Computed values

orthorhombic NaLi2AsO4 in Pmn2_1
functional: r2SCAN
modulus of rigidity: 33 GPa
Young's modulus (Y): 84 GPa